RPA@r2SCAN predicts that SrCaS2 [R-3m] has an energy of formation of -2.53 eV/atom.
r2SCAN+D3(BJ)-ATM gives Hf2ZrSnSe8 [P3m1] an energy of formation of -1.28 eV/atom.
MS1 predicts that GeCdSn2SbAs3 [Cm] (remark: doubtful: it includes the strain energy of another functional's geometry) has an energy of formation of 0.05 eV/atom.
r2SCAN+rVV10 gives Y2Ga2AlN5 [R-3m] an energy of formation of -1.04 eV/atom.
PBEsol+D3(BJ) predicts that Sr2AlGa3S4Se4 [Pm] (remark: doubtful: it includes the strain energy of another functional's geometry) has an energy of formation of -1.20 eV/atom.
MS1 gives dicalcium stannate (Ca2SnO4) [Pbam] (remark: doubtful: it includes the strain energy of another functional's geometry) an energy of formation of -2.60 eV/atom.
r2SCAN predicts that BaCaLa2Ir [P4/mmm] has an energy of formation of -0.36 eV/atom.
PBEsol predicts that Ir2CuAl [Fm-3m] has an energy of formation of -0.34 eV/atom.
PET-OMat-S (machine-learned potential) predicts that HgZn3Se3Te [P3m1] has an energy of formation of -0.49 eV/atom.
LDA predicts that Cs3KH4 [Cmmm] has an energy of formation of -0.08 eV/atom.
PBEsol gives MgSnZn2Te4 [I-4] an energy of formation of -0.34 eV/atom.
PET-MAD-S 1.6 (machine-learned potential) predicts that NaK2I3 [I4/mmm] has an energy of formation of -1.74 eV/atom.
r2SCAN+SOC predicts that TaWGeSi3 [P4mm] (remark: doubtful: it includes the strain energy of another functional's geometry) has an energy of formation of -0.23 eV/atom.
PET-OMAD-S+D3(BJ) (machine-learned potential) predicts that In2SnS [I-42d] has an energy of formation of -0.19 eV/atom.
HSE06 predicts that CaGeO2S [P4mm] (remark: doubtful: it includes the strain energy of another functional's geometry) has an energy of formation of -1.89 eV/atom.
HSE06 gives Rb2CuBr3Cl [Amm2] (remark: not the ground state) an energy of formation of -1.40 eV/atom.
TM gives GaI2 [C2/m] (remark: doubtful: it includes the strain energy of another functional's geometry) an energy of formation of -0.63 eV/atom.
rev-vdW-DF2 predicts that InAg6Al [P4/mmm] has an energy of formation of -0.05 eV/atom.
PBEsol predicts that strontium trisulfide (SrS3) [Aea2] has an energy of formation of -1.09 eV/atom.
PBEsol gives La2AsTe [P4/mmm] an energy of formation of -1.57 eV/atom.
TPSS predicts that Sc2NbSiO7 [Cm] (remark: doubtful: it includes the strain energy of another functional's geometry) has an energy of formation of -2.97 eV/atom.
SCAN+rVV10 gives NbPt [P2/m] an energy of formation of -0.89 eV/atom.
r2SCAN+D3(BJ)-ATM gives Ag2SiS3 [Cmc2_1] an energy of formation of -0.51 eV/atom.
LAK predicts that MnBeGeSiAs4 [I-4] (remark: doubtful: it includes the strain energy of another functional's geometry) has an energy of formation of -0.18 eV/atom.